Compound	Space group	System	Functional	Remark	Result
trigonal Sr2CN2F2	#164	-1% uniaxial strain along [1-100]	DFT-PBEsol	without LO-TO splitting	highest-frequency Γ mode without LO–TO splitting 2102 1/cm
Sr4SnTe5	I4/mmm	-	DFT (r2SCAN)	-	crystallographic density Dx 5.002 g/cm3; mean NN distance 3.295 Å; unit-cell parameter a 4.697 Å; unit cell dimension c 33.32 Å; average nearest-neighbor distance at the 6-coordinate Sr site 3.331 Å
triclinic CsGaGeBrCl5	#1	-	hybrid DFT (HSE06)	-	theoretical band-gap energy 3.85 eV
tetragonal NbRuPtAl	#119	-	hybrid DFT (HSE06)	-	frequency of the lowest Γ-point optical mode (negative values denote imaginary frequencies) 131.1 1/cm